| Formula | Space group | Case | Method | Remark | Formation energy [eV/atom] |
|---|---|---|---|---|---|
| ordered Hf₀.₅Ti₀.₅N | C2/m | - | DFT-LDA | - | -2.12 |
| GaNiZn₂Sb₂ | P4̄m2 | (1,1) superlattice | DFT-LDA | doubtful: it includes the strain energy of another functional's geometry | 0.02 |
| PbSnSTe | R3m | - | DFT-LDA | doubtful: it includes the strain energy of another functional's geometry | -0.39 |
| Hg2MgZnSe2Te2 | Pmm2 | 1 + 1 superlattice | GGA-PBE | - | -0.47 |
| ordered Al₂Sb₀.₅As₀.₅Bi | P4̄m2 | (1,1) superlattice | MACE-MPA-0 (machine-learned potential) | - | -0.08 |
| ordered Ga₀.₇₅Al₀.₂₅P₀.₅Sb₀.₂₅As₀.₂₅ | Cm | (3,3) superlattice | PET-OMat-S (machine-learned potential) | - | -0.31 |
| CaCl2 | - | sheet | optB88-vdW | - | -2.70 |
| NiAuMg₂ | P4/mmm | - | GGA-PBEsol | doubtful: it includes the strain energy of another functional's geometry | -0.33 |
| ordered Cd₀.₇₅Zn₀.₂₅Te₀.₂₅S₀.₂₅Se₀.₅ | Pm | (2,2) superlattice | PET-OMAD-S+D3(BJ) (machine-learned potential) | doubtful: the cells may differ in a second way, such as a distortion that only some of them made, so their differences needn't come from the stated change | -0.48 |
| Ti₂CuRuNi₂Al₂ | P4mm | (1,1) superlattice | DFT-LDA | doubtful: it includes the strain energy of another functional's geometry | -0.49 |
| Co2AgZn | C2/m | - | PET-OMat-S (machine-learned potential) | - | 0.23 |
| NbNBr | - | atomically thin sheet | DFT-LDA | doubtful: it includes the strain energy of another functional's geometry | -0.92 |